Calculated properties

orthorhombic Pb8SeS5Te2 (Fmm2)
functional: r2SCAN
enthalpy of formation: -0.6 eV per atom

(1 1 0)-oriented monoclinic SrCu3Ge2 surface (C2/m), 3.9 Å thick layer
functional: r²SCAN+D3(BJ)-ATM
remark: doubtful: it includes the strain energy of another functional's geometry
surface energy γ: 1.2 J m⁻²

Ca2Ag (I4/mcm), (101) surface, 12.2 Å film
functional: OFR2
remark: doubtful: it includes the strain energy of another functional's geometry
surface energy γ: 0.6 J m⁻²

VCoSi (R-3m), neutral Si-on-Co antisite (next to 2 Si and 6 V), 24-atom cell, from the pure elements
functional: HSE06
remark: doubtful: it includes the strain energy of another functional's geometry
ΔE_f: 0.1 eV